First-principles data

low-density amorphous InGaZnO4 (5.53 g/cm³), Zn atom (bonded to 4 O; 3.54 Å from the defect) at interstitial H (charge -1; as a hydroxyl; nearest metals Zn at 2.3 Å, In at 2.5 Å, In at 2.6 Å, In at 3.0 Å and Ga at 3.5 Å)
functional: HSE06 on r2SCAN geometries
remark: such values missed their lab check; a learned potential made the glass; metals trap two of the electrons, and in HSE06 such forms are almost never as stable as charge +1; includes a lasting rearrangement of the glass
quadrupole coupling C_Q of ⁶⁷Zn: 20.8 MHz